{"formula": "an O vacancy with added F near the interface of amorphous Al2O3 on amorphous SiO2", "case": "5.2 Å into the amorphous Al2O3 from interface 1", "xc": "HSE06", "remark": "one site in one model; includes a wider rearrangement of the stack; not checked against measurements", "binding energy (positive if bound) relative to a free F atom (charge +1 before and after) [eV]": 7.61}